Formula  Symmetry  Functional  Formation energy from the elements [eV per atom]
tetragonal ordered ZnSe₀.₅S₀.₅  P4̄m2  r²SCAN+rVV10  -0.89
KCd2Zn2P3  R-3m  DFT (r2SCAN)  -0.36
tetragonal Cu₂SeCl  I4̄2d  HSE06+D3  -0.27
orthorhombic UGd₂S₅  Pnma  DFT (r2SCAN)  -2.16